formula; space group; case; functional; surface energy per unit area [J/m^2]
HfTaAl6; P4/mmm; (101) surface; r2SCAN; 1.85